First-principles data

[LDA on r2SCAN+rVV10 geometries] O vacancy at the 180° domain wall on (100) in tetragonal BaTiO3, a and b fixed to the SrTiO3 lattice, q = +2, defect site (0.5, 0, 0.5) in the paraelectric reference cell, 65 Å² of wall per defect, wall kept planar as it moves (remark: not checked against measurements; may not be converged with the cell's length): pristine-wall migration barrier for the same area of wall = 0.350 eV
[PBEsol on r2SCAN+rVV10 geometries] an interstitial O at the 180° domain wall on (010) in polar orthorhombic (Pca21) Hf0.5Zr0.5O2, with the tetragonal pattern kept and the polar layers in register, cations ordered in planes that alternate along c, charge -2, defect at (0, 0, 0.5) of the non-polar parent's cell, one defect per 53 Å² of wall, wall moving with oxygen staying in its cation tetrahedron (remark: not checked against measurements): pristine-wall migration barrier for the same area of wall = 0.127 eV
[r2SCAN on r2SCAN+rVV10 geometries] tetragonal BaTiO3 with W replacing Ti at the 180° domain wall on (100), a and b fixed to the SrTiO3 lattice, q = +2, defect site (0.5, 0.5, 0.5) in the paraelectric reference cell, 65 Å² of wall per defect, wall kept planar as it moves (remark: not checked against measurements): pristine-wall migration barrier for the same area of wall = 0.312 eV
[HSE06 on r2SCAN+rVV10 geometries] Y in place of Hf paired with a vacancy of O at the 180° domain wall on (010) in polar orthorhombic (Pca21) HfO2, with the tetragonal pattern reversed and the polar layers in register, which is locally Pbca, charge +1, defect at (0, 0, 0) and (0.25, -0.25, -0.25) of the non-polar parent's cell, 3-fold O site, one defect per 53 Å² of wall, wall moving with oxygen staying in its cation tetrahedron (remark: not checked against measurements): pristine-wall migration barrier for the same area of wall = 1.934 eV
[LDA on r2SCAN+rVV10 geometries] tetragonal BaTiO3 with Sn replacing Ti at the 180° domain wall on (100), a and b fixed to the SrTiO3 lattice, q = 0, defect site (0.5, 0.5, 0.5) in the paraelectric reference cell, 65 Å² of wall per defect, wall kept planar as it moves (remark: not checked against measurements; may not be converged with the cell's length): pristine-wall migration barrier for the same area of wall = 0.350 eV
[PBEsol on r2SCAN+rVV10 geometries] complex of substitutional iron on the titanium site and one oxygen vacancy at a (100) 180° domain wall in tetragonal BaTiO3, a and b axes locked to SrTiO3, migration of a wall held planar, one defect pair per 65 Å² of wall, overall charge +1, nonpolar parent-cell positions (0.5, 0.5, 0.5) and (0.5, 0.5, 0) (remark: not checked against measurements): pristine-wall migration barrier for the same area of wall = 0.307 eV
[r2SCAN on r2SCAN+rVV10 geometries] substitutional S on the N site at the 180° domain wall lying in the (10-10) plane of wurtzite AlN, zigzag-type IDB*, defect charge state +1, defect coverage of one per 93 Å² of wall, planar wall displacement (remark: not checked against measurements): pristine-wall migration barrier for the same area of wall = 3.110 eV
[r2SCAN on r2SCAN+rVV10 geometries] C in place of N at the 180° domain wall on (10-10) in wurtzite AlN, the zigzag inversion boundary IDB*, charge -1, one defect per 185 Å² of wall, wall moving held flat (remark: not checked against measurements): pristine-wall migration barrier for the same area of wall = 6.017 eV
[r2SCAN+rVV10] substitutional Na on the Pb site at the (101)-oriented head-to-tail 90° domain wall of tetragonal PbTiO3, charge state -1, defect at fractional coordinates (0, 0, 0) of the nonpolar parent cell, one defect per 89 Å² of domain wall (remark: not checked against measurements; a lower bound): pristine-wall migration barrier for the same area of wall = 0.043 eV
[LDA on r2SCAN+rVV10 geometries] substitutional Si on the Al site at the 180° domain wall lying in the (21-30) plane of wurtzite AlN, array of kinks spaced 2.5 cells apart on an IDB*, wall moves as the kinks move, defect of charge +1, wall area 82 Å²/defect (remark: not checked against measurements): pristine-wall migration barrier for the same area of wall = 0.976 eV
[PBEsol on r2SCAN+rVV10 geometries] O vacancy at the 180° domain boundary on the (010) plane in polar Pca2₁ HfO2, with the tetragonal pattern reversed and the polar layers in register, which is locally Pbca, charge +2, defect at (0.25, 0.25, 0.25) of the non-polar parent's cell, 4-fold O site, one defect per 53 Å² of wall, wall moving with oxygen staying in its cation tetrahedron (remark: not checked against measurements): pristine-wall migration barrier for the same area of wall = 1.937 eV
[r2SCAN+rVV10] O–H⁺ bonded proton at the (010)-plane 180° domain wall in Pca2₁ orthorhombic Hf0.5Zr0.5O2, same sign of tetragonal distortion in both domains, no polar-layer offset, cations layered along [001], defect of charge +1 at fractional coordinates (0.25, 0.25, 0.25) of the paraelectric parent, 4-coordinated oxygen site, wall area 53 Å² per defect, oxygen stays within its cation tetrahedron as the wall moves (remark: not checked against measurements): pristine-wall migration barrier for the same area of wall = 0.141 eV
[LDA on r2SCAN+rVV10 geometries] Sr on the Hf sublattice at the 180° domain boundary on (010) in polar orthorhombic HfO2 (Pca2_1, No. 29), opposite tetragonal-mode signs in the two domains, no polar-layer offset (locally Pbca), q = -2, defect at nonpolar parent coordinates (0, 0, 0), 106 Å² of DW per defect, DW motion with O crossing the cation plane (remark: not checked against measurements): pristine-wall migration barrier for the same area of wall = 1.542 eV
[PBEsol on r2SCAN+rVV10 geometries] La on the Hf sublattice at the 180° domain boundary on (100) in polar orthorhombic HfO2 (Pca2_1, No. 29), with the tetragonal pattern reversed and the polar layers in register, charge -1, defect at (0, 0, 0) of the non-polar parent's cell, one defect per 51 Å² of wall, wall moving with oxygen crossing the cation plane (remark: not checked against measurements): pristine-wall migration barrier for the same area of wall = 0.103 eV
[r2SCAN on r2SCAN+rVV10 geometries] Sc_Al–O_N complex at the 180° domain wall lying in the (10-10) plane of wurtzite AlN, IDB*-type inversion domain wall (zigzag), defect in the +1 charge state at (0.333, 0.667, 0) and (0.333, 0.667, 0.5) of the non-polar reference cell, areal defect density 1/93 Å⁻², flat-wall migration (remark: not checked against measurements): pristine-wall migration barrier for the same area of wall = 3.110 eV
[r2SCAN on r2SCAN+rVV10 geometries] Fe in place of Ti paired with a vacancy of O at the 180° domain wall on (100) in tetragonal PbTiO3, with a and b clamped to SrTiO3, charge +1, defect at (0.5, 0.5, 0.5) and (0.5, 0.5, 0) of the non-polar parent's cell, one defect per 65 Å² of wall, wall moving held flat (remark: not checked against measurements): pristine-wall migration barrier for the same area of wall = 0.330 eV
[LDA on r2SCAN+rVV10 geometries] wurtzite AlN, 180° DW, (21-30) wall plane, V_N at the wall, +4% biaxial basal-plane strain, IDB* whose step shifts kinks spaced 2½ cells apart, defect in charge state +1, 83 Å² of boundary per defect (remark: not checked against measurements): pristine-wall migration barrier for the same area of wall = 0.598 eV
[r2SCAN+rVV10] substitutional Si on the Ga site at the 180° domain wall lying in the (21-30) plane of wurtzite GaN, array of kinks spaced 2.5 cells apart on an IDB*, wall moves as the kinks move, defect of charge +1, wall area 87 Å²/defect (remark: not checked against measurements): pristine-wall migration barrier for the same area of wall = 1.138 eV
[r2SCAN+rVV10] substitutional Ca on the Ga site at the 180° domain wall lying in the (21-30) plane of wurtzite GaN, array of kinks spaced 2.5 cells apart on an IDB*, wall moves as the kinks move, defect of charge -1, wall area 87 Å²/defect (remark: not checked against measurements): pristine-wall migration barrier for the same area of wall = 1.138 eV
[PBEsol on r2SCAN+rVV10 geometries] a vacancy of Al paired with O in place of N at the 180° domain wall on (21-30) in wurtzite AlN, an IDB* with a kink every 2½ cells, whose step moves those kinks, charge -2, defect at (0.333, 0.667, 0) and (-0.333, 0.333, 0) of the non-polar parent's cell, one defect per 82 Å² of wall (remark: not checked against measurements): pristine-wall migration barrier for the same area of wall = 0.940 eV
[LDA on r2SCAN+rVV10 geometries] Sc in place of Hf at the 180° domain wall on (010) in polar orthorhombic (Pca21) HfO2, with the tetragonal pattern reversed and the polar layers in register, which is locally Pbca, charge -1, defect at (0, 0, 0) of the non-polar parent's cell, one defect per 53 Å² of wall, wall moving with oxygen crossing the cation plane (remark: not checked against measurements): pristine-wall migration barrier for the same area of wall = 0.840 eV
[r2SCAN+rVV10] N on the O sublattice at the 180° domain boundary on (010) in polar orthorhombic ZrO2 (Pca2_1, No. 29), DW type: locally Pbca with tetragonal pattern inverted and no polar-layer offset, charge: -1, defect position in nonpolar parent cell: (0.25, 0.75, 0.25), site: 3-fold O, DW area per defect: 54 Å², DW motion: O through the cation plane (remark: not checked against measurements): pristine-wall migration barrier for the same area of wall = 0.656 eV
[LDA on r2SCAN+rVV10 geometries] Hf in place of Al at the 180° domain wall on (21-30) in wurtzite AlN, an IDB* with a kink every 2½ cells, whose step moves those kinks, charge +1, one defect per 123 Å² of wall (remark: not checked against measurements): pristine-wall migration barrier for the same area of wall = 1.448 eV
[HSE06 on r2SCAN+rVV10 geometries] N on the O sublattice at the 180° domain boundary on (110) in polar orthorhombic Hf0.5Zr0.5O2 (Pca2_1, No. 29), with the tetragonal pattern reversed and the polar layers in register, cations ordered in planes that alternate along c, charge -1, defect at (0.25, 0.75, 0.25) of the non-polar parent's cell, 3-fold O site, one defect per 74 Å² of wall, wall moving with oxygen crossing the cation plane (remark: not checked against measurements; depends on the cell's width): pristine-wall migration barrier for the same area of wall = 0.283 eV